First-principles data

W2VSnS8 (#44); HSE06; highest spin moment of any atom 1.444 μB
Rh2NiAl (Fm-3m), (110) surface, 6.2 Å film; HSE06 (remark: doubtful: it includes the strain energy of another functional's geometry); surface energy 1.92 J m-2
ordered Ga0.4Al0.6N (#119); r²SCAN; lattice constant a 3.129 Å; c-axis lattice parameter 22.07 Å
Sn3Se2S4 (#2), 2D form, number of layers: 1; LDA (remark: doubtful: it includes the strain energy of another functional's geometry); E_form -0.41 eV/atom
Ba2RhH5 (#107); PBEsol; volume per atom 15.7 Å^3/atom
Ge11Si (#1), neutral Ge-site vacancy (site 2 of 6), 36-atom simulation cell, Ge-rich chemical potentials; PET-OMat-S (machine-learned potential); defect formation enthalpy ΔH_f 2.65 eV
Ni2CuIn (#119), (1 0 0) face, 9.3 Å thick layer; HSE06; D(E) averaged from about 0.2 eV below to about 0.2 eV above E_F 0.399 states/eV per atom
Ba3TaSn2O9 (#10), neutral Ba-site vacancy (site 1 of 2), 30-site supercell, all Δμ = 0 relative to the elemental phases; SevenNet-0 (machine-learned potential); defect formation enthalpy ΔH_f 3.85 eV
TiSn3S7Se (#160), neutral S-site vacancy (site 1 of 3), 24-site supercell, all Δμ = 0 relative to the elemental phases; PET-OMat-S+D3(BJ) (machine-learned potential); defect formation enthalpy ΔH_f 1.49 eV
La2Cu2O5 (#84), Zr substitutional on La, 1-in-8 replacement; r²SCAN (remark: doubtful: a label or description may not fit the structure that was computed); average nearest-neighbor distance at the 8-coordinate dopant site 2.376 Å
TiZnGa (#187), (11-20) face, 16.7 Å thick layer; HSEsol (remark: doubtful: it includes the strain energy of another functional's geometry); surface energy 1.67 J m-2
Co5Si3 (#193), Fe substitutional on Co (8-fold site), 1-in-20 replacement; HISS (remark: doubtful: the cell isn't fully relaxed); D(E) averaged from about 0.4 eV below to about 0.4 eV above E_F 0.106 states/eV per atom; spin polarization near the Fermi level 85.20 %; total spin moment m_s of the cell 23 μB; highest spin moment of any atom 1.650 μB
LaCoZn (#189), (10-10) face, 6.1 Å thick layer; optPBE-vdW; workfunction 2.94 eV
CdO (Pm-3n), neutral O vacancy, 24-atom cell; PBEsol; median photon energy hν for optical transitions 2.527 eV
stannite Cu2HgSnTe4, Co substitutional on Hg, 1-in-4 replacement; PBEsol+DMFT; largest long-lived d-shell local moment in the paramagnetic state 2.867 μB; max. instantaneous d moment 2.915 μB
Hf3Cu (P4/mmm), Ti substituting for Hf (13-fold site), 1 in 24; r²SCAN; D(E) averaged from about 0.4 eV below to about 0.4 eV above E_F 0.875 states/eV per atom